| crystal | system | functional | remark | shortest O-W bond length between adsorbate and surface [Å] | largest adsorption-induced change in O-H bond length [Å] |
|---|---|---|---|---|---|
| OH adsorbed on bare WC(0001), ending in W | coverage 1.14 per nm², intact | r2SCAN+rVV10 | at best metastable, as a reacted form is lower in r2SCAN+rVV10 | 2.17 | -0.010 |